Task: estimate the r2SCAN+rVV10 result for the (1 2 0) surface of Mg3PON3 (Pmn21).
Answer: surface energy 1.9 J/m²

Q: What does r²SCAN give for the (102) surface of Gd4Co3Ga16 (P4/mmm)?
A: The surface energy is 1.3 J/m².

Task: estimate the r²SCAN result for the (111) surface of Tb5Zn4Tl (P4/mmm).
Answer: surface energy 1.1 J/m²

Task: estimate the r²SCAN result for the (102) surface of Ag4Bi2O5 (Pnna).
Answer: surface energy 0.4 J/m²

Q: What does r²SCAN give for the (0 0 1) surface of FeNi5 (C2/m)?
A: The surface energy is 2.5 J/m².

Task: estimate the r2SCAN+rVV10 result for the (3 2 1) surface of Hf2Ag (I4/mcm).
Answer: surface energy 1.8 J/m²

Task: estimate the r²SCAN result for the (4 0 1) surface of Lu4Ni2PbGe4 (C2/m) (without spin polarization) (remark: perhaps lowered by a distortion).
Answer: surface energy 1.1 J/m²

Q: What does r²SCAN give for the (001) surface of Sr3Ga2O6 (P21)?
A: The surface energy is 0.7 J/m².

Q: What does r²SCAN give for the (10-10) surface of LaAu3 (P63/mmc)?
A: The surface energy is 0.6 J/m².

Task: estimate the r2SCAN+rVV10 result for the (3 3 1) surface of PdIn2 (Fm-3m).
Answer: surface energy 1.1 J/m²

Q: What does r²SCAN give for the (10-11) surface of BaSr2O3 (P-3m1)?
A: The surface energy is 0.7 J/m².

Task: estimate the r²SCAN result for the (21-34) surface of LiBiS2 (R-3m).
Answer: surface energy 0.4 J/m²

Q: What does r2SCAN+D4 give for the (11-26) surface of As4S3 (R-3m)?
A: The surface energy is 0.5 J/m².

Task: estimate the r²SCAN result for the (20-25) surface of CoTiO3 (R-3).
Answer: surface energy 1.1 J/m²

Task: estimate the r²SCAN result for the (0 1 -1) surface of Mg7In8CrF40 (P-1).
Answer: surface energy 0.5 J/m²

Q: What does r²SCAN give for the (1 1 0) surface of CdGa2SnN4 (I-42m)?
A: The surface energy is 1.7 J/m².

Q: What does r²SCAN give for the (2 2 1) surface of L12 zirconium trialuminide?
A: The surface energy is 1.4 J/m².

Task: estimate the r2SCAN+U result for the (0 0 1) surface of MgNi15Si8O32 (C2/m).
Answer: surface energy 1.9 J/m²

Task: estimate the r2SCAN+rVV10 result for the (0 1 1) surface of Cs2AsTe3 (P21/c).
Answer: surface energy 0.3 J/m²

Task: estimate the r²SCAN result for the (0001) surface of HfZr2Mn8Al (P3m1).
Answer: surface energy 1.8 J/m²

Q: What does r2SCAN+rVV10 give for the (4 0 -1) surface of ordered Sb2Te2.5S0.5 (Cm)?
A: The surface energy is 0.3 J/m².

Task: estimate the r²SCAN result for the (0 1 -1) surface of Bi8CuAl7(BO3)16 (P1) (remark: perhaps lowered by a distortion).
Answer: surface energy 0.9 J/m²

Q: What does r2SCAN+U give for the (2 1 1) surface of spinel cadmium chromite (remark: may be polar)?
A: The surface energy is 1.9 J/m².

Task: estimate the r2SCAN+rVV10 result for the (10-14) surface of Sc2InS (R-3m).
Answer: surface energy 1.0 J/m²